Computed values

DFT-HSE06 run on Sr2Sn3O8 (space group C2/m), Br substituting for O (site 2 of 3), 1 in 16 finished: computed largest Eg near the Fermi energy = 3.500 eV, computed highest occupied to lowest unoccupied eigenvalue gap = 0.000 eV
DFT-r2SCAN run on Al4B2As3Sb3 (space group No. 8), germanium incorporated on the antimony sublattice (site 2 of 3), 1 out of 9 finished: substitutional energy = 0.3 eV
DFT-r2SCAN run on intermetallic BaZn2AlSn (space group No. 107), indium incorporated on the aluminum sublattice, 1 out of 5 finished: lattice constant a = 4.656 Å, cell length c = 11.27 Å, average bond length at the dopant site (5 nearest neighbors) = 2.821 Å, volume change per atom = 1.312 %
HSE03 run on HoCu2In (space group Fm-3m) finished: magnetic moment per atom = 0.9 μB/atom
r2SCAN+rVV10+SOC run on Y3PSb2 (space group No. 139), (100) surface, thickness t = 8.4 Å finished: electronic DOS in a window of about ±0.2 eV centered on the Fermi energy = 0.206 states/eV per atom
r2SCAN+D3(BJ) run on chalcopyrite silver indium diselenide, tantalum incorporated on the silver sublattice, 1 out of 8 (remark: doubtful: the moment doesn't fit the electron count, so bands are partly filled on this k-mesh) finished: computed largest Eg near the Fermi energy = 0.378 eV, computed highest occupied to lowest unoccupied eigenvalue gap = 0.000 eV; vs experiment: undoped AgInSe2 (I-42d): band gap = 1.23 eV (approximate value)
MS1 run on La2GeBr2 (space group No. 164), tin incorporated on the germanium sublattice, 1 out of 7 finished: computed largest Eg near the Fermi energy = 0.419 eV, computed highest occupied to lowest unoccupied eigenvalue gap = 0.419 eV
DFT-PBEsol run on intermetallic CaAg2Zn2 (space group No. 139), (100) surface, thickness t = 4.1 Å finished: electron work function = 3.7 eV
DFT (LDA) run on Mg3YCu3 (space group P63/m) finished: electronic DOS in a window of about ±0.4 eV centered on the Fermi energy = 0.459 states/eV per atom
WC run on TaNbCrRu (space group P4mm), (110) surface, 10.9 Å film finished: electronic DOS in a window of about ±0.2 eV centered on the Fermi energy = 1.010 states/eV per atom
HSE12 run on strontium lanthanum gallate (space group No. 107), (100) surface, thickness t = 3.8 Å finished: ionization potential = 5.7 eV
r2SCAN+rVV10 run on AgCuCdSnSe4 (space group I-4), Cl substituting for Se, 1 in 20 (remark: doubtful) finished: substitutional energy = -0.2 eV
WC run on intermetallic NbCu2 (space group No. 191), (10-11) surface, thickness t = 10.5 Å (remark: doubtful: it includes the strain energy of another functional's geometry) finished: surface energy σ = 2.5 J/m^2
SevenNet-0 (machine-learned potential) run on lithium strontium niobium oxide (Li3SrNb4O12) (space group No. 204), neutral missing oxygen atom, 40-atom supercell, elemental reference states finished: defect formation energy = 5.6 eV
vdW-DF-C09 run on Lu2Pt (space group Pnma), (001) surface, 12.7 Å film (remark: doubtful: it includes the strain energy of another functional's geometry) finished: surface energy σ = 1.5 J/m^2
DFT-HSE06 run on ordered Hg0.25Zn0.75S0.75Se0.25 (space group No. 160), (11-20) surface, thickness t = 9.8 Å finished: computed smallest direct gap = 2.466 eV
DFT (LDA) run on mercury aluminum gallium selenide (HgAlGaSe2) (space group No. 12) (remark: doubtful) finished: electron effective mass m* = 0.23 m₀
r2SCAN+rVV10 run on K3CuC4N4 (space group No. 161), neutral interstitial lithium atom, 24-atom simulation cell finished: net μ_spin per cell = 1 Bohr magnetons, highest spin magnetic moment among all atomic sites = 0.048 Bohr magnetons
DFT-PBEsol run on uranium diarsenide (space group No. 129), (100) surface, thickness t = 7.8 Å finished: electron work function = 4.2 eV
optB88-vdW run on intermetallic TaAu5 (space group No. 189), (10-10) surface, thickness t = 8.5 Å (remark: doubtful: it includes the strain energy of another functional's geometry) finished: surface energy σ = 1.6 J/m^2
r2SCAN+SOC run on strontium platinum nickel antimonide (Sr2PtNi3Sb4) (space group No. 115) finished: electronic DOS in a window of about ±0.4 eV centered on the Fermi energy = 0.541 states/eV per atom
HISS run on RbSrCl3 (space group Pnma) finished: electron effective mass m* = 0.42 m₀
TM run on intermetallic Mg3RhPd2Ga3 (space group No. 189), tin incorporated on the magnesium sublattice, 1 out of 9 (remark: doubtful: it includes the strain energy of another functional's geometry) finished: substitutional energy = 0.0 eV
optB86b-vdW run on Ti7CN6 (space group No. 12), neutral missing nitrogen atom (site 2 of 3), 42-atom simulation cell finished: electronic DOS in a window of about ±0.4 eV centered on the Fermi energy = 0.410 states/eV per atom